Computed values

Q: What does r²SCAN give for an O atom (bonded to 2 In and 2 Zn; to 2 In, 1 Ga and 1 Zn without the defect; 2.80 Å from the defect) at an O vacancy with one H 3.6 Å away (charge -1; as H on metal; the missing O was bonded to 2 In, 1 Ga and 1 Zn; the metals nearest to the vacant site are Zn at 1.8 Å, In at 1.8 Å, Zn at 2.5 Å, In at 2.7 Å and In at 3.5 Å) in amorphous mixed oxide of indium, gallium and zinc in the atomic proportions 4:1:1 (remark: such values missed their lab check; a learned potential made the glass; it may ionize in a larger cell; metals trap two of the electrons, and in HSE06 such forms are almost never as stable as charge +1)?
A: The quadrupole coupling C_Q of ¹⁷O is 2.96 MHz and the field-gradient asymmetry η is 0.76.

Task: estimate the HSE06 on r2SCAN geometries result for an O atom (bonded to 1 In and 2 Zn at 1.93 to 2.05 Å) in amorphous In-Zn oxide (In:Zn = 1:1) (defect-free, quenched sample 6) (remark: such values missed their lab check; a learned potential made the glass).
Answer: quadrupole coupling C_Q of ¹⁷O -2.22 MHz

Task: estimate the HSE06 on r2SCAN geometries result for an O atom (bonded to 1 In and 2 Ga; 3.46 Å from the defect) at interstitial H (charge +1; as a hydroxyl; nearest metals Ga at 2.4 Å, Ga at 2.4 Å, In at 2.8 Å, In at 2.9 Å and Ga at 3.0 Å) in amorphous In-Ga oxide (In:Ga = 1:1) (remark: such values missed their lab check; a learned potential made the glass; includes a lasting rearrangement of the glass).
Answer: quadrupole coupling C_Q of ¹⁷O 6.66 MHz

Q: What does LAK on r2SCAN geometries give for an O atom (bonded to 3 In and 1 Ga; 3.16 Å from the defect) at interstitial H (charge -1; as H on metal; nearest metals In at 1.8 Å, In at 1.9 Å, Zn at 2.7 Å, Zn at 3.0 Å and In at 3.2 Å) in amorphous mixed oxide of indium, gallium and zinc in the atomic proportions 2:1:1 (remark: such values missed their lab check; a learned potential made the glass; usually not the lowest form at this charge)?
A: The quadrupole coupling C_Q of ¹⁷O is 3.89 MHz.

Q: What does LAK on r2SCAN geometries give for an O atom (bonded to 3 Ga; 2.69 Å from the defect) at an O vacancy holding two H (charge 0; as two H on metals; the missing O was bonded to 3 Ga; nearest metals Ga at 1.8 Å, Ga at 1.9 Å, Ga at 2.0 Å, Ga at 2.8 Å and Ga at 3.2 Å) in amorphous Ga2O3 (remark: such values missed their lab check; a learned potential made the glass)?
A: The quadrupole coupling C_Q of ¹⁷O is 5.93 MHz.

Q: What does r²SCAN give for an O atom (bonded to 3 Ga; 3.69 Å from the defect) at an O vacancy holding one H (charge +1; as H on metal; the missing O was bonded to 4 Ga; nearest metals Ga at 1.9 Å, Ga at 2.1 Å, Ga at 2.5 Å, Ga at 2.7 Å and Ga at 3.0 Å) in amorphous In-Ga-O with In:Ga = 1:5 (remark: such values missed their lab check; a learned potential made the glass; the structure isn't a minimum in HSE06; includes a lasting rearrangement of the glass)?
A: The quadrupole coupling C_Q of ¹⁷O is 4.24 MHz and the field-gradient asymmetry η is 0.49.

Q: What does r²SCAN give for an O atom (bonded to 3 In and 1 Ga at 1.93 to 2.29 Å) in amorphous In-Ga-O with In:Ga = 1:2 (quenched structure 3, no defects) (remark: such values missed their lab check; a learned potential made the glass)?
A: The quadrupole coupling C_Q of ¹⁷O is 2.30 MHz and the field-gradient asymmetry η is 0.76.

Task: estimate the HSE06 on r2SCAN geometries result for an O atom (bonded to 2 Ga and 1 Zn; to 3 Ga and 1 Zn without the defect; 2.83 Å from the defect) at interstitial H (charge -1; as a hydroxyl; nearest metals Zn at 2.3 Å, Ga at 2.4 Å, Ga at 2.5 Å, Ga at 2.7 Å and Ga at 2.8 Å) in amorphous Ga-Zn oxide (Ga:Zn = 2:1) (remark: such values missed their lab check; a learned potential made the glass; metals trap two of the electrons; includes a lasting rearrangement of the glass).
Answer: quadrupole coupling C_Q of ¹⁷O 5.71 MHz

Q: What does HSE06 on r2SCAN geometries give for an O atom (bonded to 2 In and 2 Zn at 1.99 to 2.19 Å) in amorphous mixed oxide of indium, gallium and zinc in the atomic proportions 2:1:2 (quenched structure 6, no defects) (remark: such values missed their lab check; a learned potential made the glass)?
A: The quadrupole coupling C_Q of ¹⁷O is 1.72 MHz.

Q: What does HSE06 on r2SCAN geometries give for an O atom (bonded to 3 Ga at 1.84 to 2.01 Å) in amorphous mixed oxide of indium, gallium and zinc in the atomic proportions 1:4:1 (quenched structure 3, no defects) (remark: such values missed their lab check; a learned potential made the glass; the sign means little, as η is near 1)?
A: The quadrupole coupling C_Q of ¹⁷O is -3.40 MHz.

Task: estimate the r²SCAN result for an O atom (bonded to 1 Ga and 3 Zn; 3.29 Å from the defect) at an O vacancy holding one H (charge -1; as H on metal; the missing O was bonded to 2 Ga and 1 Zn; nearest metals Zn at 1.8 Å, Ga at 1.9 Å, Ga at 2.1 Å, Zn at 2.7 Å and Ga at 3.4 Å) in amorphous Ga-Zn-O with Ga:Zn = 1:2 (remark: such values missed their lab check; a learned potential made the glass; metals trap two of the electrons, and in HSE06 such forms are almost never as stable as charge +1).
Answer: quadrupole coupling C_Q of ¹⁷O -2.93 MHz and field-gradient asymmetry η 0.68

Q: What does r²SCAN give for an O atom (bonded to 3 In and 1 Ga; 2.88 Å from the defect) at interstitial H (charge +1; as a hydroxyl; nearest metals Ga at 2.4 Å, In at 2.5 Å, Ga at 2.5 Å, Ga at 2.8 Å and Ga at 3.0 Å) in amorphous mixed oxide of indium, gallium and zinc in the atomic proportions 2:3:1 (remark: such values missed their lab check; a learned potential made the glass; includes a lasting rearrangement of the glass)?
A: The quadrupole coupling C_Q of ¹⁷O is -3.03 MHz and the field-gradient asymmetry η is 0.87.

Task: estimate the HSE06 on r2SCAN geometries result for an O atom (bonded to 4 Ga; 3.08 Å from the defect) at an O vacancy holding one H (charge -1; as H on metal; the missing O was bonded to 3 Ga; nearest metals Ga at 1.6 Å, Ga at 1.7 Å, Ga at 2.1 Å, Ga at 3.2 Å and Ga at 3.6 Å) in amorphous Ga-Zn-O with Ga:Zn = 5:1 (remark: such values missed their lab check; a learned potential made the glass; metals trap two of the electrons; the sign means little, as η is near 1).
Answer: quadrupole coupling C_Q of ¹⁷O -2.19 MHz

Q: What does HSE06 on r2SCAN geometries give for an O atom (bonded to 3 In; to 3 In and 1 Zn without the defect; 2.70 Å from the defect) at an O vacancy holding two H (charge +2; as one H on metal and a hydroxyl; the missing O was bonded to 4 In; nearest metals In at 2.1 Å, In at 2.3 Å, In at 2.3 Å, In at 2.6 Å and Ga at 3.5 Å) in amorphous mixed oxide of indium, gallium and zinc in the atomic proportions 3:1:2 (remark: such values missed their lab check; a learned potential made the glass)?
A: The quadrupole coupling C_Q of ¹⁷O is 4.11 MHz.

Q: What does r²SCAN give for an O atom (bonded to 1 Ga and 3 Zn at 1.87 to 2.08 Å) in amorphous mixed oxide of indium, gallium and zinc in the atomic proportions 5:1:3 (quenched structure 5, no defects) (remark: such values missed their lab check; a learned potential made the glass)?
A: The quadrupole coupling C_Q of ¹⁷O is 2.88 MHz and the field-gradient asymmetry η is 0.52.

Task: estimate the LAK on r2SCAN geometries result for an O atom (bonded to 2 In and 2 Ga; 3.45 Å from the defect) at interstitial H (charge +1; as a hydroxyl; nearest metals In at 2.6 Å, In at 2.6 Å, Ga at 2.6 Å, Ga at 2.7 Å and In at 3.0 Å) in amorphous mixed oxide of indium, gallium and zinc in the atomic proportions 3:2:1 (remark: such values missed their lab check; a learned potential made the glass).
Answer: quadrupole coupling C_Q of ¹⁷O 1.34 MHz

Task: estimate the HSE06 on r2SCAN geometries result for an O atom (bonded to 3 In; to 3 In and 1 Ga without the defect; 3.36 Å from the defect) at an O vacancy (charge 0; the missing O was bonded to 4 In; nearest metals In at 1.8 Å, In at 2.1 Å, In at 2.4 Å, In at 2.6 Å and In at 3.8 Å) in amorphous In-Ga-Zn oxide (In:Ga:Zn = 3:1:1) (remark: such values missed their lab check; a learned potential made the glass).
Answer: quadrupole coupling C_Q of ¹⁷O 3.44 MHz

Q: What does r²SCAN give for an O atom (bonded to 3 In and 1 Ga; 3.95 Å from the defect) at interstitial H (charge -1; as a hydroxyl; nearest metals Ga at 2.5 Å, In at 2.6 Å, In at 2.7 Å, Ga at 2.8 Å and In at 3.5 Å) in amorphous In-Ga-O with In:Ga = 2:1 (remark: such values missed their lab check; a learned potential made the glass; it may ionize in a larger cell; metals trap two of the electrons, and in HSE06 such forms are almost never as stable as charge +1)?
A: The quadrupole coupling C_Q of ¹⁷O is 2.25 MHz and the field-gradient asymmetry η is 0.42.

Q: What does LAK on r2SCAN geometries give for an O atom (bonded to 4 Zn; 2.24 Å from the defect) at an O vacancy holding two H (charge +2; as one H on metal and a hydroxyl; the missing O was bonded to 1 Ga and 3 Zn; nearest metals Ga at 1.7 Å, Zn at 2.1 Å, Zn at 2.1 Å, Zn at 2.3 Å and Zn at 3.4 Å) in amorphous Ga-Zn-O with Ga:Zn = 1:5 (remark: such values missed their lab check; a learned potential made the glass; the sign means little, as η is near 1)?
A: The quadrupole coupling C_Q of ¹⁷O is 2.09 MHz.

Q: What does LAK on r2SCAN geometries give for an O atom (bonded to 3 In and 1 Zn; 3.84 Å from the defect) at interstitial H (charge -1; as a hydroxyl; nearest metals In at 2.6 Å, In at 2.7 Å, In at 2.7 Å, In at 3.0 Å and In at 3.1 Å) in amorphous In-Zn oxide (In:Zn = 5:1) (remark: such values missed their lab check; a learned potential made the glass; it may ionize in a larger cell; metals trap two of the electrons, and in HSE06 such forms are almost never as stable as charge +1; includes a lasting rearrangement of the glass)?
A: The quadrupole coupling C_Q of ¹⁷O is -2.32 MHz.

Task: estimate the r²SCAN result for an O atom (bonded to 2 In and 1 Ga; 2.81 Å from the defect) at an O vacancy holding two H (charge +2; as one H on metal and a hydroxyl; the missing O was bonded to 2 Ga and 1 Zn; nearest metals Ga at 1.8 Å, Zn at 1.9 Å, Ga at 2.8 Å, Ga at 3.2 Å and In at 3.5 Å) in amorphous mixed oxide of indium, gallium and zinc in the atomic proportions 10:1:1 (remark: such values missed their lab check; a learned potential made the glass).
Answer: quadrupole coupling C_Q of ¹⁷O 3.79 MHz and field-gradient asymmetry η 0.71

Task: estimate the HSE06 on r2SCAN geometries result for an O atom (bonded to 4 In; 3.54 Å from the defect) at an O vacancy (charge 0; the missing O was bonded to 3 In; nearest metals In at 1.9 Å, In at 2.0 Å, In at 2.3 Å, In at 2.5 Å and In at 3.4 Å) in amorphous In2O3 (remark: such values missed their lab check; a learned potential made the glass; it may ionize in a larger cell; includes a lasting rearrangement of the glass).
Answer: quadrupole coupling C_Q of ¹⁷O 2.64 MHz

Task: estimate the HSE06 on r2SCAN geometries result for an O atom (bonded to 3 In and 1 Zn; 2.84 Å from the defect) at an O vacancy holding one H (charge -1; as H on metal; the missing O was bonded to 2 In and 2 Zn; nearest metals In at 2.2 Å, In at 2.3 Å, Zn at 2.4 Å, Ga at 2.9 Å and Zn at 3.0 Å) in amorphous In-Ga-Zn oxide (In:Ga:Zn = 2:1:3) (remark: such values missed their lab check; a learned potential made the glass; it may ionize in a larger cell; metals trap two of the electrons, and in HSE06 such forms are almost never as stable as charge +1).
Answer: quadrupole coupling C_Q of ¹⁷O -2.11 MHz

Q: What does HSE06 on r2SCAN geometries give for an O atom (bonded to 1 In, 1 Ga and 1 Zn at 1.84 to 2.11 Å) in amorphous In-Ga-Zn oxide (In:Ga:Zn = 1:1:4) (defect-free, quenched sample 6) (remark: such values missed their lab check; a learned potential made the glass)?
A: The quadrupole coupling C_Q of ¹⁷O is 4.17 MHz.